Calculated properties

r2SCAN meta-GGA gives a neutral carbon vacancy defect (Vac_C) in trigonal Nb2CN in P3m1 (36 atoms per supercell, pure elements as reference) a formation energy E_f of 0.78 eV. PW91 gives orthorhombic WMo2Si6(010) in Immm (7.8 Å thick) a computed Eg of 0.00 eV. PBE+D3(BJ) predicts that a mercury atom occupying an indium lattice site (Hg_In) (site 4 of 4) in trigonal In2GaP2As in P3m1 (1 out of 12) (remark: doubtful) has a total spin magnetic moment of the cell of 0.000 μB and a largest atomic spin magnetic moment of 0.000 μB. SevenNet-l3i5 (machine-learned potential) gives a gold atom occupying a nickel lattice site (Au_Ni) (site 1 of 2) in orthorhombic CoNi3Si8 in Cmmm (1 out of 6) a substitution energy E_sub of 2.53 eV. GGA-PBEsol gives orthorhombic Cd2ZnS2Se in Imm2 a V/N of 23.9 Å3/atom. GGA-PBEsol gives B19 TiAu(110) in Pmma (3.6 Å thick) an avg. NN distance rNN of 2.663 Å, a height difference between the highest and lowest nuclei in the film of 2.377 Å and a separation of the closest pair of atoms of 2.601 Å. GGA-PBEsol gives orthorhombic CoPtNi(010) in Imm2 (7.2 Å thick) a work function of 5.02 eV. RPBE gives orthorhombic ZnSiN2(010) (9.5 Å thick) an electron affinity of 3.48 eV. PET-OMat-S+D3(BJ) (machine-learned potential) gives an iron atom occupying a boron lattice site (Fe_B) in wurtzite BP in P63mc (1 out of 18) a substitution energy E_sub of 2.37 eV. revPBE gives a (111) film of Cu (about 10 Å thick, with Ir for the outermost Cu) a near-Fermi-level density of states (DOS, window half-width ≈ 0.2 eV) of 0.787 states/eV per atom. r2SCAN meta-GGA predicts that 4H-Ge in P63/mmc has a computed max. energy gap near EF of 0.247 eV and a computed E_LUMO − E_HOMO of 0.247 eV. r2SCAN meta-GGA gives a 2D sheet of rhombohedral InTe in R3m (thickness of 3 layers) a hole effective mass mh* harmonically averaged over directions of 0.900 m_0.